gaseous GaMe(NHMe)⁻, singlet, anion of: methyl(methylamido)gallium / ωB97X-D3(BJ) / zero-point energy 2.354 eV
gas-phase formation of MoO(NH2NH)Cl3 and HCl from MoOCl4 and N2H4 by protonolysis / transition-state theory with Eckart tunneling on r2SCAN-D4//ωB97X-D3(BJ) (remark: the same calculation in ωB97M-V missed its lab check on rates; overstated, as the saddle lies below the reactants) / log10 of the rate constant in cm³ molecule⁻¹ s⁻¹ (100 °C, high-pressure limit) -10.4 / log10 of the rate constant in cm³ molecule⁻¹ s⁻¹ (200 °C, high-pressure limit) -11.3 / log10 of the rate constant in cm³ molecule⁻¹ s⁻¹ (300 °C, high-pressure limit) -11.9 / log10 of the rate constant in cm³ molecule⁻¹ s⁻¹ (400 °C, high-pressure limit) -12.3
pristine bixbyite-type In2O3(111), Cl atom (in ClMoO2; bonded to Mo) of reacted MoO2Cl2 (split into ClMoO2 (on In and O) and Cl (on In)), coverage 0.56 per nm² / r2SCAN ΔSCF on r2SCAN+rVV10 geometries (remark: not checked against measurements; other products may be lower) / core-level Cl 2p3/2 binding-energy shift (relative to Cl bonded to Mo in gaseous MoO2Cl2) -1.34 eV / initial-state part of the Cl 2p3/2 shift (relative to Cl bonded to Mo in gaseous MoO2Cl2) -0.28 eV / final-state (screening) part of the Cl 2p3/2 shift (relative to Cl bonded to Mo in gaseous MoO2Cl2) -1.06 eV
bare Ru(0001), tetraisopropoxohafnium adsorbed on a full inhibitor layer of (dimethylamino)trimethylsilane (bound by SiMe3(NMe2) → SiC5H14N* + ½ H2; 1.9 per nm²), less one molecule per cell,, 1.57 nm² cell, gas at 10 Pa / transition-state theory on rev-vdW-DF2//r2SCAN+rVV10 (remark: not checked against measurements; with estimated vibrations) / log10 of the equilibrium fractional coverage by the intact molecule, ignoring reactions (250 °C) -1.4